Simulation summary

1. CsCaP (P4/nmm, no. 129), at 2 GPa: PBEsol (remark: without LO-TO splitting) highest zone-center phonon frequency 266 cm-1